Relaxed structures from a DFT study of the aqueous cleavage of the Si-P bond of SiF3-PH2 (a cluster model of phosphorus-doped silicon) by HF2⁻; 3 further explicit waters

They can include metastable forms and fragments. Learned potentials proposed many of the starting structures.

The reactants' complex (5 F, 9 H, 3 O, 1 P and 1 Si atoms, charge -1, singlet), relaxed in B3LYP-D4 in a continuum of water:
19
pbc="F F F"
F -3.435 0.686 0.7
Si -1.992 -0.008 0.666
F -1.04 1.073 -0.02
F -2.143 -1.201 -0.39
P -1.218 -0.732 2.612
F 1.985 2.496 -0.657
F 1.182 1.606 -2.603
O 1.918 0.673 1.385
O 0.384 -0.906 -2.443
O 1.336 -1.698 0.003
H -1.378 0.557 3.192
H -2.512 -1.19 2.987
H -0.585 -0.901 -2.442
H 0.949 -1.451 -0.875
H 1.686 -0.167 0.931
H 1.938 1.34 0.665
H 1.59 2.064 -1.608
H 0.686 -2.287 0.413
H 0.648 0.047 -2.516

The products' complex (5 F, 9 H, 3 O, 1 P and 1 Si atoms, charge -1, singlet), relaxed in B3LYP-D4 in a continuum of water:
19
pbc="F F F"
F 1.282 -0.64 -2.509
Si 0.205 -1.324 -1.421
F -0.855 0.02 -1.561
F 1.164 -2.697 -1.217
P 1.942 2.413 0.766
F -0.683 -2.115 -2.62
F 0.918 -0.607 -0.078
O -1.037 -2.089 -0.179
O -1.419 1.712 0.49
O -1.778 -0.625 1.838
H 2.697 1.438 1.466
H 2.478 2.108 -0.511
H -1.22 1.179 -0.311
H 2.83 3.488 1.031
H -1.314 -1.524 0.621
H -1.848 -2.427 -0.591
H -0.555 2.102 0.726
H -1.156 -0.704 2.578
H -1.65 0.293 1.482

An intermediate (5 F, 9 H, 3 O, 1 P and 1 Si atoms, charge -1, singlet), relaxed in B3LYP-D4 in a continuum of water:
19
pbc="F F F"
F 1.206 -3.055 -1.461
Si 0.17 -1.845 -1.079
F -0.848 -2.275 -2.364
F 0.534 -0.43 -1.848
P -1.555 -1.911 0.379
F 2.131 2.587 0.532
F 1.23 -1.374 0.202
O -1.493 1.501 1.042
O -0.074 2.293 -1.229
O 1.038 0.842 1.78
H -0.9 -2.569 1.449
H -2.231 -3.046 -0.129
H 1.695 1.833 1.086
H -1.866 0.624 0.837
H -1.123 1.821 0.184
H 0.733 2.533 -0.733
H 0.117 1.398 -1.564
H 0.076 1.064 1.647
H 1.161 0.012 1.268

An intermediate (5 F, 9 H, 3 O, 1 P and 1 Si atoms, charge -1, singlet), relaxed in B3LYP-D4 in a continuum of water:
19
pbc="F F F"
F -2.91 -0.909 0.891
Si -1.259 -0.918 1.314
F -1.184 0.808 0.897
F 0.437 -0.85 1.71
P -0.671 -1.449 -0.928
F -1.633 -0.448 2.903
F -1.32 -2.558 1.774
O 0.666 2.027 -0.345
O 2.467 0.544 0.676
O 0.373 1.075 -2.697
H 0.34 -2.423 -0.715
H -1.681 -2.392 -1.257
H -0.113 1.609 0.145
H 0.562 1.73 -1.329
H 1.808 -0.035 1.128
H 2.987 0.952 1.386
H 1.482 1.521 0.033
H -0.332 1.498 -3.213
H -0.017 0.217 -2.373

An intermediate (5 F, 9 H, 3 O, 1 P and 1 Si atoms, charge -1, singlet), relaxed in B3LYP-D4 in a continuum of water:
19
pbc="F F F"
F -1.253 1.54 1.23
Si -0.36 0.433 2.149
F 0.373 1.709 2.958
F 0.728 -0.648 2.836
P 1.505 0.782 0.425
F -0.921 -0.806 1.129
F -1.549 0.2 3.28
O -0.029 -2.446 -0.864
O -0.062 -0.421 -2.73
O -1.783 1.44 -1.534
H 1.964 -0.33 -0.308
H 2.723 1.243 0.963
H 0.872 -2.742 -0.662
H -0.02 -1.193 -2.113
H -0.464 -0.77 -3.539
H 1.325 1.713 -0.617
H -0.298 -1.913 -0.088
H -1.583 1.426 -0.58
H -1.171 0.781 -1.934

An intermediate (5 F, 9 H, 3 O, 1 P and 1 Si atoms, charge -1, singlet), relaxed in B3LYP-D4 in a continuum of water:
19
pbc="F F F"
F -1.104 2.838 -0.637
Si -0.676 1.498 0.297
F -0.39 2.428 1.685
F -0.836 0.416 -1.001
P -2.892 1.096 0.975
F 1.438 -2.029 -2.031
F 0.982 1.693 -0.14
O -0.069 -2.387 0.219
O -0.001 -0.024 1.355
O 2.204 0.258 -1.999
H -2.972 -0.295 0.696
H -2.676 0.904 2.368
H 0.361 -3.055 0.773
H 1.729 0.787 -1.308
H 0.482 -2.331 -0.593
H -0.044 -0.932 0.911
H -0.455 -0.115 2.209
H 1.771 -1.06 -2.009
H 3.146 0.31 -1.77

An intermediate (5 F, 9 H, 3 O, 1 P and 1 Si atoms, charge -1, singlet), relaxed in B3LYP-D4 in a continuum of water:
19
pbc="F F F"
F -0.954 -0.934 2.219
Si -1.597 -1.078 0.655
F -2.108 -1.166 -0.961
F -1.524 -2.715 0.748
P -3.4 0.161 1.219
F 3.467 1.576 -0.154
F 2.736 1.335 -2.304
O 0.386 0.186 -2.331
O 1.745 0.515 1.501
O -0.145 -0.345 0.074
H -4.374 -0.588 0.51
H -3.649 -0.431 2.483
H 2.431 0.909 0.897
H 0.627 -0.01 0.693
H 1.269 0.644 -2.354
H -0.249 0.816 -2.705
H 3.109 1.459 -1.233
H 0.039 -0.13 -0.93
H 2.191 -0.205 1.974

An intermediate (5 F, 9 H, 3 O, 1 P and 1 Si atoms, charge -1, singlet), relaxed in B3LYP-D4 in a continuum of water:
19
pbc="F F F"
F -1.356 -2.207 1.005
Si 0.294 -2.225 0.538
F -0.067 -3.336 -0.627
F 1.926 -2.256 0.041
P 0.878 -3.002 2.589
F 1.842 0.788 -0.935
F -1.462 3.21 -0.91
O 0.694 2.952 -1.971
O 0.192 -0.614 0.042
O -1.999 0.852 0.396
H 0.028 -2.176 3.366
H 2.047 -2.223 2.775
H 1.139 2.141 -1.618
H -2.797 0.46 0.008
H 0.601 2.808 -2.926
H -0.557 3.101 -1.371
H 1.133 0.147 -0.5
H -1.871 1.7 -0.081
H -0.666 -0.118 0.181

An intermediate (5 F, 9 H, 3 O, 1 P and 1 Si atoms, charge -1, singlet), relaxed in B3LYP-D4 in a continuum of water:
19
pbc="F F F"
F 2.593 -0.771 2.047
Si 1.557 -0.085 0.989
F 2.669 1.118 0.641
F 0.291 -1.025 1.595
P 0.092 1.665 1.571
F -2.307 0.929 -0.987
F -2.527 -1.324 -0.676
O 1.498 -0.644 -0.546
O -0.251 -2.528 -1.228
O 0.162 1.466 -2.012
H -1.165 1.514 0.962
H 0.495 2.974 1.268
H -0.188 -3.324 -0.678
H -2.421 -0.178 -0.831
H 0.853 -1.382 -0.749
H -1.132 -2.128 -1.008
H -0.186 1.693 2.948
H -0.738 1.289 -1.659
H 0.704 0.741 -1.646
